Computed values

tetragonal HfW₃ (P4/mmm); PBEsol; bulk modulus: 252 GPa
cubic HfAg₂In (F-43m); PBEsol; bulk modulus: 114 GPa
orthorhombic Y₂NiZnSi₂ (Pmm2); PBEsol; bulk modulus: 99 GPa
In5AlP4Bi2 (P3m1); PBEsol; bulk modulus: 53 GPa
orthorhombic YCo₂B₂ (Fddd); SevenNet-l3i5 (machine-learned potential); bulk modulus: 164 GPa
antiperovskite Cr₃GaN (Pm-3m); r2SCAN; bulk modulus: 261 GPa
cubic TaV₃Pt₄Al₄ (P-43m); PBEsol; bulk modulus: 173 GPa
K4SSe (R-3m); PET-OMAD-S (machine-learned potential); bulk modulus: 18 GPa
orthorhombic Ge₃SeTe₂ (Immm); PBEsol; bulk modulus: 59 GPa
MgInZn2 (Cmmm); PBEsol; bulk modulus: 56 GPa
trigonal TiNb₂Al₉ (P-3m1); r2SCAN; bulk modulus: 128 GPa
tetragonal ZrTaRu (I4mm); PET-OMat-S (machine-learned potential); bulk modulus: 181 GPa